PBEsol predicts that orthorhombic AuLa2Ni2 (Cmmm) has a formation energy of -0.51 eV/atom.

PBEsol predicts that rhombohedral Co2Ni4Pd (R-3m) has a formation energy of 0.07 eV/atom.

r²SCAN gives monoclinic Au4Ba3Pd4Pt (P2) a formation energy of -0.64 eV/atom.

PET-MAD-S 1.6 (machine-learned potential) predicts that rhombohedral Sc2SiTe (R-3m) has a formation energy of -1.08 eV/atom.

PBEsol gives hexagonal BaGa (P6_3/mmc) a formation energy of -0.32 eV/atom.

HSE06 gives rhombohedral Au2Sb2Sn (R-3m) (remark: doubtful: it includes the strain energy of another functional's geometry) a formation energy of -0.01 eV/atom.

SOGGA gives La2PdNiCu (P21/m) (remark: doubtful: it includes the strain energy of another functional's geometry) a formation energy of -0.37 eV/atom.

SCAN+rVV10 gives tetragonal Cu8P (I4/mmm) (remark: doubtful: it includes the strain energy of another functional's geometry) a formation energy of 0.00 eV/atom.

optB88-vdW gives rhombohedral Pd3Se2 (R32) (remark: doubtful: it includes the strain energy of another functional's geometry) a formation energy of -0.17 eV/atom.

PET-MAD-S 1.6 (machine-learned potential) predicts that monoclinic N5Nb3Ta (Cm) has a formation energy of -1.27 eV/atom.

HSE06 gives Ti2NbSn (Ama2) (remark: doubtful: it includes the strain energy of another functional's geometry) a formation energy of -0.29 eV/atom.

r²SCAN predicts that Mn3Co5Ni2 (P4/mmm) (remark: not the ground state; doubtful: it includes the strain energy of another functional's geometry) has a formation energy of 0.09 eV/atom.